Task: estimate the r²SCAN result for Al-site P at the [1-10] symmetric tilt Σ3 (112) grain boundary in CsCl-type IrAl (solute replacing Al at 1.3 Å from the GB plane, coverage of 1 atom per 0.88 nm²) (remark: not checked against measurements).
Answer: energy change on moving the solute from a substitutional site in bulk IrAl to the segregation site -1.18 eV